compound & symmetry & method & result \\
\hline
triclinic Cl1 Cu1 F2 & P1̄ & r2SCAN+rVV10 & electron effective mass me* at 3° to [110] 7.2 m₀; electron effective mass me* at 21° to [101] 23 m₀ \\
trigonal Cl6 Li1 Sc1 V1 & P3̄1c & r2SCAN+U & in-plane electron effective mass m*ab 4.2 m₀ \\